DFT results

## Au4Ti (101) surface (I4/m), Au termination above Ti and, on the other side, Au termination above Au
r2SCAN results
mean surface energy: 1.48 J/m²
mean tensile surface stress averaged over directions: 1.8 N/m

## Al3Ni2Ce (10-10) surface (P6/mmm), CeAl termination above Ni and, on the other side, Ni termination above 2 Al
r2SCAN results
mean surface energy: 1.43 J/m²
mean tensile surface stress averaged over directions: 0.7 N/m